Computed values

CoNi3Cu4 in P-4m2, neutral Cu-on-Co antisite, 32-atom cell, from the pure elements; SevenNet-0 (machine-learned potential); formation energy E_f -0.37 eV
Ag2ZnAlTe4 in I-4, In substituting for Al, 1 in 4; DFT (PBEsol); mean density of states in a window of roughly ±0.4 eV centred on EF 0.486 states/eV per atom
cubic perovskite CsCdCl3; r2SCAN meta-GGA; effective mass of electrons 0.27 m_e
Ge in P43212, Ta substituting for Ge (site 2 of 2), 4.17% Ta; vdW-DF2; calculated widest DOS gap near the Fermi level EF 0.202 eV; calculated gap between the highest occupied and lowest unoccupied levels 0.000 eV
HfAuN, (010) film, about 10 Å thick (on the ordered crystal's own axes), with Cu for the outermost Au; r2SCAN meta-GGA (remark: doubtful); mean density of states in a window of roughly ±0.2 eV centred on EF 0.332 states/eV per atom
Ni4Au3 in I4/mmm; r2SCAN meta-GGA; formation energy 0.10 eV per atom
IrSi in P21/c, (010) surface, 20.5 Å film; HSE06 hybrid DFT; calculated band gap 0.00 eV
W2MoSiC4 in P3m1, (11-20) surface, 6.2 Å film; DFT (PBEsol) (remark: doubtful: the cell isn't fully relaxed); electron work function 4.70 eV
Pt5CdP in P4/mmm, neutral P_{Pt} defect (11-fold site), 28-atom supercell; PBEsol+SOC; mean density of states in a window of roughly ±0.4 eV centred on EF 0.355 states/eV per atom
Mo12S15Br in R3; r2SCAN meta-GGA; lattice parameter a 9.341 Å; lattice parameter c 21.59 Å
La4Ir2Rh in C2/m; HSE06 hybrid DFT (remark: doubtful: it includes the strain energy of another functional's geometry); formation energy -0.79 eV per atom
Sc4Pt2AuAg in R-3m, neutral Pt_{Au} defect, 32-atom supercell; DFT (PBEsol); mean density of states in a window of roughly ±0.4 eV centred on EF 0.744 states/eV per atom
Fe2Pd7 in Fmmm, (010) slab, 11.3 Å thick; HSE06 hybrid DFT; net magnetic moment μ 1.06 Bohr magnetons per atom
wadsleyite (Mg2SiO4) in Imma, Ag_{Si} defect, sublattice concentration 1/8; r2SCAN+rVV10; calculated widest DOS gap near the Fermi level EF 4.024 eV; calculated gap between the highest occupied and lowest unoccupied levels 0.557 eV [measured: undoped Mg2SiO4 (forsterite, Pnma): band gap 8.7 eV (300 K, normal-incidence specular reflectance)]
ordered Ba0.5Ca0.5PtGa in P-3m1, (11-20) slab, 8.8 Å thick; vdW-DF; electron work function 2.55 eV
Pt5GaP in P4/mmm, Ag substituting for Ga, 1 in 4; DFT (PBEsol); energy of substitution 1.76 eV
ordered Sr0.5Ca0.5Ru2Ga5 in C2/m; r2SCAN meta-GGA; mean density of states in a window of roughly ±0.4 eV centred on EF 0.470 states/eV per atom
γ-CsPbI3 in Pnma, (001) slab, 8.8 Å thick; HSE12; calculated Eg (direct) 3.765 eV
PtCu4 in I4/mmm; HSE06 hybrid DFT; mean density of states in a window of roughly ±0.2 eV centred on EF 0.242 states/eV per atom
SrW2O6 in C2/m, (010) slab, 13.2 Å thick; v2-sregTM; calculated band gap 1.57 eV
HfPd14Al in P4/mmm; r2SCAN meta-GGA; lattice parameter a 5.555 Å; lattice parameter c 7.819 Å
EuCoO3 in Pnma; HSE06 hybrid DFT (remark: doubtful); calculated band gap 2.87 eV
Pd2P in Cmc21, Te_{P} defect (9-fold site), 12.5% Te substitution; vdW-DF; mean density of states in a window of roughly ±0.4 eV centred on EF 0.342 states/eV per atom
Zr8C4O3 in C2/m, neutral O vacancy (site 1 of 2), 30-atom cell, from the pure elements; DFT-LDA (remark: doubtful: it includes the strain energy of another functional's geometry); formation energy E_f 5.61 eV
Sc5SbSe5 in C2/m, (100) slab, 11.5 Å thick; r2SCAN meta-GGA; mean density of states in a window of roughly ±0.2 eV centred on EF 0.505 states/eV per atom
NbMo7 in P4/mmm, Ti substituting for Mo (site 1 of 4), 1 in 28; PET-OMat-S (machine-learned potential); energy of substitution -0.60 eV
Ga2Al3BAs6 in Cm; r2SCAN meta-GGA; average distance from As to the nearest atom 2.302 Å
CdIn2O4 in I41/amd, Nb substituting for Cd, 1 in 4; PET-OMAD-S (machine-learned potential); energy of substitution -0.37 eV
Sc3Al5Ir4Co2Ni2 in Pm; DFT (PBEsol); average volume per atom 13.7 Å³/atom
Pd5AuCu2 in I4/mmm, Cd_{Cu} defect, 12.5% Cd substitution; r2SCAN+SOC; mean density of states in a window of roughly ±0.4 eV centred on EF 0.802 states/eV per atom
SrPtZn in P4/nmm, (100) surface, 6.5 Å film; rev-vdW-DF2; calculated band gap 0.00 eV
CuAu-type CuInSe2; HSE06 hybrid DFT; calculated band gap 0.73 eV [measured: CuInSe2 (chalcopyrite, I-42d): band gap 1.0 eV (298 K)]